formula  symmetry  case  method  remark  result  experiment
hexagonal NiRu₃  P-6m2  Cu dopant on a Ni site, 1 out of 9  PBEsol  -  energy of substitution 0.23 eV  -
triclinic Mo₃TiHf₂N₆  P1  neutral Hf vacancy defect (site 2 of 2), 36-atom host supercell, chemical potentials taken from the elemental phases  optPBE-vdW  doubtful: it includes the strain energy of another functional's geometry  E_form 3.63 eV  -
PtIr₂  -  (010) slab, thickness ≈ 12 Å, Co substituted for the outermost Ir  PBEsol  -  average nearest-neighbor distance ⟨d_NN⟩ 2.609 angstrom; thickness between the outermost atoms 9.458 angstrom; substituent–host NN distance in the slab 2.526 angstrom  -
cubic SnCr₄Se₈  F-43m  -  PBEsol+DMFT  -  largest long-lived d-shell local moment in the paramagnetic state 3.132 μB; max. instantaneous d moment 3.369 μB  -
tetragonal GeSiO₄  I4₁md  -  AK13  -  calculated max. energy gap near E_F 4.121 eV; calculated E_LUMO − E_HOMO 4.121 eV  -
AlMn₂B₂ MAB phase  Cmmm  Pd dopant on an Al site, 1 out of 5  PBEsol  doubtful: it relaxed to a cell whose proportions differ from the given one's by over 8%  energy of substitution 0.85 eV  -
PtAu2Cu4  I4/mmm  -  r2SCAN  -  lattice parameter a 5.455 angstrom; c lattice constant 7.144 angstrom  -
HfTi5AlC3  R3m  Zr substituting for Hf, 1 in 4  r²SCAN+SOC  -  density of states N(E) averaged over approximately E_F ± 0.4 eV 0.478 states/eV per atom  -
trigonal Zn₃HgCd₂Te₆  P31m  -  WC  -  effective mass of electrons 0.05 m_e  -
monoclinic Sn₂Pt₇Ba₃  C2/m  -  r2SCAN  -  density of states N(E) averaged over approximately E_F ± 0.4 eV 0.379 states/eV per atom  -
monoclinic AuBaSbTe₃  P2₁/m  -  HSEsol  -  calculated band gap 0.69 eV  -
Hf3Te2  I4/mmm  Cu substituting for Hf (13-fold site), 1 in 15  r²SCAN+rVV10  -  density of states N(E) averaged over approximately E_F ± 0.4 eV 0.511 states/eV per atom  -
EuC2  I4/mmm  neutral Eu vacancy, 24-atom cell, C-rich  PBEsol  -  E_form 5.91 eV  -
LaPd4Sn2  P42/mnm  (001) surface, 6.3 Å film  r2SCAN  -  average nearest-neighbor distance ⟨d_NN⟩ 2.720 angstrom; separation of the film's two opposite outermost atomic planes 4.480 angstrom; min. internuclear distance 2.600 angstrom  -
SrLa4Se5  I4/mmm  (110) surface, 12.1 Å film  PET-OMat-S (machine-learned potential)  -  surface energy per unit area 0.43 J/m2  -
Sr4Ca3  I4/mmm  -  optB88-vdW  -  calculated band gap 0.00 eV  -
orthorhombic La₂SeSTe₄  Amm2  2D sheet, 1-layer-thick film  MS0  doubtful: the differences between the cells may be largely numerical noise or rounding  WF 4.94 eV  -
K2CaSn2S4  C2/m  (100) surface, 19.5 Å film  TM  -  E_vac − E_VBM 4.07 eV  -
Mn4Ni5PdCu2  I4mm  -  r2SCAN  -  density of states N(E) averaged over approximately E_F ± 0.4 eV 0.405 states/eV per atom; spin polarization near the Fermi level -26.64 %; maximum site-projected spin moment 3.849 μB; excess enthalpy over a mechanical mixture of P4/mmm Mn₂Pd₃Cu and P4/mmm Mn₂Ni₃Cu 21.26 meV/atom  -
hexagonal Al₃RhSc₃Si₂  P-62m  -  r²SCAN+SOC  -  density of states N(E) averaged over approximately E_F ± 0.4 eV 0.332 states/eV per atom  -
tetragonal Ir₅FeSc₂B₂  P4/mbm  -  r2SCAN  -  lattice parameter a 9.352 angstrom; c lattice constant 3.038 angstrom  a = 9.373, c = 3.028 Å (Ti3Co5B2 type, 298 K)
Ta2Nb2C3  R-3m  (10-11) surface, 10.7 Å film  optB88-vdW  -  calculated band gap 0.00 eV  -
orthorhombic Mo₈TaTi₃  Immm  -  PET-OMat-S (machine-learned potential)  -  atomic volume 16.0 Å³/atom  -
orthorhombic WTaS₄  Pmmn  neutral S vacancy defect (next to 2 Ta and 1 W), 24-atom host supercell, chemical potentials taken from the elemental phases  MS1  doubtful: it includes the strain energy of another functional's geometry  E_form 2.84 eV  -